r2SCAN meta-GGA predicts that interstitial H at the (113) twin boundary of C54-TiSi2 (1.4 solute atoms per nm², with a the shortest axis and c the longest) (remark: not checked against measurements) has a ΔE_seg, most stable site, referenced to the like site in bulk TiSi2 (negative for binding) of -0.60 eV.